Computed values

KCu4As2 (space group R-3m), (0001) surface, ending in half a plane of K over As
functional: r2SCAN
outer atoms move out from slab middle (K): -0.30 Å

ZnAlSbTe (space group R3m, rhombohedral), (11-20) surface, ZnAlSbTe termination above ZnAlSbTe, from the bulk band edges
functional: HSE06
ionization energy: 5.3 eV

PtSeS (space group R-3m, rhombohedral)
functional: r²SCAN+rVV10
exfoliation energy: 22.1 meV/Å²
exfoliation energy: 84 meV/atom
exfoliation energy from a better stacking: 22.2 meV/Å²
layer step in vacuum level: 0.74 eV

Ba4Zn3Al (space group Pmm2, orthorhombic), (001) surface, Ba termination above Zn and Zn and, on the other side, Ba termination above Zn and Al
functional: r2SCAN
mean surface energy: 0.36 J/m²
mean tensile surface stress averaged over directions: 0.8 N/m